Calculated properties

Task: estimate the HSE06 result for an Os-on-Si substitution in α-quartz SiO2 [No. 154] (charge +1, spin 1/2, about C2 symmetry, nucleus: Os with 4 O at 1.80 to 1.83 Å, part of the defect and with the most spin) (remark: transition-metal guests' couplings missed their lab check; much of the isotropic part may be the PAW potential's error; the PAW potential made test molecules' isotropic parts too large; the orbital term is left out, and may be large; the isotropic part lacks core polarization; in a test radical the isotropic part was over 25% off the all-electron value).
Answer: A_iso(¹⁸⁹Os) -469 MHz